Calculated properties

hexagonal Fr2TeAt6 (P6_3mc, hexagonal) by HSE → calculated Eg 1.53 eV
KNiAsO4 (R-3) by r²SCAN+rVV10 → ρ 3.89 g/cm3, energy relative to the most stable decomposition products -53 meV atom⁻¹, atomization energy per atom 4.53 eV atom⁻¹